DFT results

Within DFT-PBEsol, randomly distributed Al vacancies in AlHf (space group Cmcm) (c = 6.2/100 per lattice site, or 12% relative to Al sites only) is found to have a closest Al···Al contact of 2.53 angstrom, a shortest Al–Hf distance of 2.76 angstrom and a closest Hf···Hf contact of 3.02 angstrom.